Calculated properties

At the PET-MAD-S 1.6 (machine-learned potential) level, Pt₄YLaGe₄ [P4mm, No. 99] shows a lowest optical phonon at the zone centre (negative if imaginary) of 31.64 cm⁻¹.

At the PBE+D3 level, ordered GaSb₀.₂₅As₀.₅P₀.₂₅ [P4̄2m, No. 111] shows a lowest optical phonon at the zone centre (negative if imaginary) of 86.42 cm⁻¹.

According to PET-OMat-S+D3(BJ) (machine-learned potential), Rb2PbSnBr6 [P4/mmm] has a lowest optical phonon at the zone centre (negative if imaginary) of -26.02 cm⁻¹.

According to PBE+D3(BJ), Al₂S₂Se [P3̄m1, No. 164] has a lowest optical phonon at the zone centre (negative if imaginary) of -111.3 cm⁻¹.

According to DFT (PBE), RuFe [P4/mmm, No. 123] (uniaxial strain ∥ [100]: -0.5%) (remark: doubtful) has a lowest optical phonon at the zone centre (negative if imaginary) of 117.2 cm⁻¹.

According to MACE-MPA-0 (machine-learned potential), Ti₂LuKO₆ [Amm2, No. 38] has a lowest optical phonon at the zone centre (negative if imaginary) of 30.92 cm⁻¹.

At the PET-OMat-S (machine-learned potential) level, PtCo₃Si₄ [R3, No. 146] shows a lowest optical phonon at the zone centre (negative if imaginary) of 99.44 cm⁻¹.

According to PET-OMat-S+D3(BJ) (machine-learned potential), ordered Sc₀.₄In₀.₄Al₀.₂N [R3m, No. 160] has a lowest optical phonon at the zone centre (negative if imaginary) of 92.19 cm⁻¹.

According to PET-OMAD-S (machine-learned potential), ilmenite-type NbLiO₃ (at 12 GPa) has a lowest optical phonon at the zone centre (negative if imaginary) of 171.5 cm⁻¹.

At the DFT (PBE) level, PbAg₄SrO₄ [C2, No. 5] shows a lowest optical phonon at the zone centre (negative if imaginary) of 42.05 cm⁻¹.

According to PET-MAD-S 1.6 (machine-learned potential), Al₂AsN [P4/mmm, No. 123] (uniaxially strained by -4.5% along [100], zero transverse strain) has a lowest optical phonon at the zone centre (negative if imaginary) of -354.0 cm⁻¹.

At the SevenNet-0 (machine-learned potential) level, rock-salt NaBr [Fm-3m] (+2% uniaxial strain along [001]) shows a lowest optical phonon at the zone centre (negative if imaginary) of 97.43 cm⁻¹.

According to PBE+D3(BJ), ordered InSe₀.₅S₀.₅ [P3̄m1, No. 164] has a lowest optical phonon at the zone centre (negative if imaginary) of 20.65 cm⁻¹.

According to LAK, a 2D sheet of C has a lowest optical phonon at the zone centre (negative if imaginary) of 883.7 cm⁻¹.

At the PET-MAD-S 1.6 (machine-learned potential) level, AlYO₃ [R3̄c, No. 167] ((0001) in-plane biaxial strain of +0.5%) shows a lowest optical phonon at the zone centre (negative if imaginary) of 57.05 cm⁻¹.

At the PET-MAD-S 1.6 (machine-learned potential) level, B2 TlMg ((001) in-plane biaxial strain of +0.75%) shows a lowest optical phonon at the zone centre (negative if imaginary) of 144.4 cm⁻¹.